Within DFT (PBEsol), the (11-20) surface of TiW3Al2C2 (P3m1) (7.5 Å film) is found to have a mean distance to the nearest neighbour of 2.209 Å, a distance between the film's outermost nuclei of 6.317 Å and a shortest distance between two atoms of 2.004 Å.
Within DFT (PBE), the (0 1 0) surface plane of As2Sb2S3Te3 (C2/m, no. 12) (8.0 Å film) is found to have a mean distance to the nearest neighbour of 2.478 Å, a distance between the film's outermost nuclei of 9.653 Å and a shortest distance between two atoms of 2.344 Å.
The (110) surface of Li2AgGe (Fm-3m) (6.6 Å film) was studied in DFT (PBEsol), where its mean distance to the nearest neighbour equals 2.602 Å, its distance between the film's outermost nuclei equals 4.769 Å and its shortest distance between two atoms equals 2.521 Å.
A thin (001)-oriented layer of Zr2N2O (about 8 Å thick (on the ordered crystal's own axes), with Se for the outermost O) was studied in DFT (PBEsol), where its mean distance to the nearest neighbour equals 2.129 Å, its height between the outermost atoms equals 9.509 Å and its distance from a replaced site to the nearest atom of the rest of the film equals 2.543 Å.
Within DFT (PBE), a thin (0001)-oriented layer of germanium(IV) oxide (about 10 Å thick, with S for the outermost O) is found to have a mean distance to the nearest neighbour of 1.892 Å, a height between the outermost atoms of 8.209 Å and a distance from a replaced site to the nearest atom of the rest of the film of 2.162 Å.
The (0 0 1) surface plane of delta′-dititanium nitride (8.8 Å film) was studied in DFT (PBEsol), where its mean distance to the nearest neighbour equals 2.042 Å, its distance between the film's outermost nuclei equals 6.822 Å and its shortest distance between two atoms equals 2.013 Å.
Within DFT (r2SCAN), the (10-10) surface of wurtzite ZnS (P63mc) (13.1 Å film) is found to have a mean distance to the nearest neighbour of 2.287 Å, a distance between the film's outermost nuclei of 11.27 Å and a shortest distance between two atoms of 2.203 Å.
The (0 0 1) surface plane of tetragonal lithium indate (7.0 Å film) was studied in DFT (PBEsol), where its mean distance to the nearest neighbour equals 2.171 Å, its distance between the film's outermost nuclei equals 4.698 Å and its shortest distance between two atoms equals 2.170 Å.
Within DFT (PBE), the (010) surface of TiCrO4 (Cmmm) (13.0 Å film) is found to have a mean distance to the nearest neighbour of 1.881 Å, a distance between the film's outermost nuclei of 12.27 Å and a shortest distance between two atoms of 1.797 Å.
Within PBE+D3(BJ), a freestanding sheet of 1T-hafnium(IV) selenide (P-3m1, no. 164) (2 layers) is found to have a mean distance to the nearest neighbour of 2.669 Å, a height between the outermost atoms of 9.267 Å and a mean spacing of the layers of 6.101 Å.
Within DFT (PBEsol), the (0 1 0) surface plane of NiFeB2 (Pmc21, no. 26) (7.8 Å film) (remark: doubtful) is found to have a mean distance to the nearest neighbour of 1.913 Å, a distance between the film's outermost nuclei of 6.601 Å and a shortest distance between two atoms of 1.707 Å.
The (1 1 1) surface plane of L12 NiFe3 (8.3 Å film) was studied in DFT (PBE), where its mean distance to the nearest neighbour equals 2.518 Å, its distance between the film's outermost nuclei equals 6.235 Å and its shortest distance between two atoms equals 2.517 Å.
Within DFT (PBE), a thin (100)-oriented layer of NiCo2Ir (about 10 Å thick ({100} on the underlying tetragonal axes), with Pt for the outermost Co) is found to have a mean distance to the nearest neighbour of 2.503 Å, a height between the outermost atoms of 9.018 Å and a distance from a replaced site to the nearest atom of the rest of the film of 2.546 Å.
Within DFT (PBEsol), the (11-20) surface plane of VNbN2 (P3m1, no. 156) (6.1 Å film) is found to have a mean distance to the nearest neighbour of 1.884 Å, a distance between the film's outermost nuclei of 4.859 Å and a shortest distance between two atoms of 1.782 Å.
A sheet of Ge2Al2Se5 (P-3m1) (1 layer) was studied in rVV10, where its mean distance to the nearest neighbour equals 2.688 Å, its height between the outermost atoms equals 12.84 Å and its lattice constant a equals 3.854 Å.
The (11-20) surface plane of CrCdSe2 (R3m, no. 160) (6.2 Å film) was studied in DFT (PBEsol), where its mean distance to the nearest neighbour equals 2.475 Å, its distance between the film's outermost nuclei equals 4.811 Å and its shortest distance between two atoms equals 2.420 Å.
The (1 1 0) surface plane of rocksalt tantalum(IV) carbide (14.3 Å film) was studied in DFT (PBE), where its mean distance to the nearest neighbour equals 2.189 Å, its distance between the film's outermost nuclei equals 12.69 Å and its shortest distance between two atoms equals 2.101 Å.
The (100) surface of TaW (Cmmm) (8.1 Å film) was studied in DFT (PBE), where its mean distance to the nearest neighbour equals 2.692 Å, its distance between the film's outermost nuclei equals 6.309 Å and its shortest distance between two atoms equals 2.632 Å.
Within DFT (PBEsol), the (11-20) surface plane of SnPbTe2 (R-3m, no. 166) (9.0 Å film) is found to have a mean distance to the nearest neighbour of 2.983 Å, a distance between the film's outermost nuclei of 6.953 Å and a shortest distance between two atoms of 2.957 Å.
A freestanding sheet of VBiSe4 (P2/m, no. 10) (2 layers) was studied in PBE+D3(BJ) (remark: doubtful: the cells may differ in a second way, such as a distortion that only some of them made, so their differences needn't come from the stated change), where its mean distance to the nearest neighbour equals 2.522 Å and its mean spacing of the layers equals 5.633 Å.
A freestanding sheet of silicon ditelluride (P-3m1, no. 164) (5 layers) was studied in PBE+D3(BJ), where its mean distance to the nearest neighbour equals 2.713 Å, its height between the outermost atoms equals 29.29 Å and its mean spacing of the layers equals 6.505 Å.
Within DFT (PBE), the (1 0 0) surface plane of perovskite calcium manganese oxide (Pnma, no. 62) (5.4 Å film) (remark: not the ground state) is found to have a mean distance to the nearest neighbour of 1.902 Å, a distance between the film's outermost nuclei of 4.605 Å and a shortest distance between two atoms of 1.736 Å.
The (1 1 0) surface plane of D03 CoFe3 (6.0 Å film) was studied in DFT (PBE), where its mean distance to the nearest neighbour equals 2.442 Å, its distance between the film's outermost nuclei equals 4.114 Å and its shortest distance between two atoms equals 2.405 Å.
Within DFT (PBEsol), the (1 1 0) surface plane of Cr2Nb2CN (P4mm, no. 99) (4.3 Å film) (remark: doubtful) is found to have a mean distance to the nearest neighbour of 2.032 Å, a distance between the film's outermost nuclei of 2.516 Å and a shortest distance between two atoms of 1.966 Å.
The (1 1 0) surface plane of B1 cadmium(II) selenide (4.0 Å film) was studied in DFT (PBEsol), where its mean distance to the nearest neighbour equals 2.592 Å, its distance between the film's outermost nuclei equals 2.377 Å and its shortest distance between two atoms equals 2.592 Å.
Within DFT (r2SCAN), the (0 1 0) surface plane of Sc2GeHfO7 (Cm, no. 8) (4.4 Å film) is found to have a mean distance to the nearest neighbour of 1.872 Å, a distance between the film's outermost nuclei of 3.311 Å and a shortest distance between two atoms of 1.724 Å.
The (11-20) surface plane of MoTaC2 (P-6m2, no. 187) (4.4 Å film) was studied in DFT (r2SCAN), where its mean distance to the nearest neighbour equals 2.087 Å, its distance between the film's outermost nuclei equals 2.787 Å and its shortest distance between two atoms equals 2.035 Å.
Within DFT (PBE), a thin (001)-oriented layer of niobium monoboride (about 8 Å thick, with Ta for the outermost Nb) is found to have a mean distance to the nearest neighbour of 2.075 Å, a height between the outermost atoms of 6.165 Å and a distance from a replaced site to the nearest atom of the rest of the film of 2.326 Å.
Within DFT (PBEsol), the (1 1 0) surface plane of L10 FeNi (P4/mmm, no. 123) (3.5 Å film) is found to have a mean distance to the nearest neighbour of 2.392 Å, a distance between the film's outermost nuclei of 1.688 Å and a shortest distance between two atoms of 2.369 Å.
The (001) surface of IrCoGeSi (P21) (4.8 Å film) was studied in DFT (PBE), where its mean distance to the nearest neighbour equals 2.397 Å, its distance between the film's outermost nuclei equals 3.170 Å and its shortest distance between two atoms equals 2.372 Å.
The (10-11) surface plane of hcp yttrium (P63/mmc, no. 194) (8.2 Å film) was studied in DFT (PBEsol), where its mean distance to the nearest neighbour equals 3.396 Å, its distance between the film's outermost nuclei equals 5.634 Å and its shortest distance between two atoms equals 3.382 Å.
The (11-20) surface plane of ZnBeSTe (R3m, no. 160) (5.9 Å film) was studied in DFT (PBE), where its mean distance to the nearest neighbour equals 2.243 Å, its distance between the film's outermost nuclei equals 4.719 Å and its shortest distance between two atoms equals 2.075 Å.